Within r²SCAN, Ge solute atom at an Hf lattice site near the I2 SF on (0001) of hafnium (P6₃/mmc, no. 194) (remark: this method missed its lab check) is found to have a change in the fault energy per 1% of sites (estimated for a dilute random solution) of -24.1 mJ/m².